Simulation summary

[HSE] AlN, Ca substitutional on Al paired with a B substitutional on Al (CaAl–BAl), charge 0, spin 1/2, about Cs symmetry, nucleus: N with 1 B at 1.44 Å, 2 Al at 1.89 Å and 1 Ca at 2.25 Å, 3.36 Å from the atom with the most spin: ¹⁴N A-tensor eigenvalue of smallest magnitude = -0.04 MHz, ¹⁴N A-tensor eigenvalue of intermediate magnitude = -0.11 MHz, A(¹⁴N) principal value (largest in magnitude) = 3.96 MHz, core polarisation term of the ¹⁴N isotropic HFCC = -1.26 MHz
[HSE] h-BN in P63/mmc, C on N's site next to Mg on B's site, at the measured lattice, charge +1, spin 1/2, about Cs symmetry, nucleus: N with 3 B at 1.44 to 1.45 Å, 2.45 Å from the atom with the most spin, mean of 2 alike, the higher in isotropic coupling's size of 2 such: ¹⁴N A-tensor eigenvalue of smallest magnitude = 4.04 MHz, ¹⁴N A-tensor eigenvalue of intermediate magnitude = 4.24 MHz, A(¹⁴N) principal value (largest in magnitude) = 9.95 MHz, core polarisation term of the ¹⁴N isotropic HFCC = -1.79 MHz
[HSE] sinoite (Si2N2O), P substitutional on Si paired with a F substitutional on O (PSi–FO), charge +1, spin 1/2, about C1 symmetry, nucleus: N with 1 P at 1.65 Å and 2 Si at 1.77 to 1.78 Å, 1.65 Å from the atom with the most spin: ¹⁴N A-tensor eigenvalue of smallest magnitude = 9.05 MHz, ¹⁴N A-tensor eigenvalue of intermediate magnitude = 9.31 MHz, A(¹⁴N) principal value (largest in magnitude) = 32.1 MHz, core polarisation term of the ¹⁴N isotropic HFCC = -7.25 MHz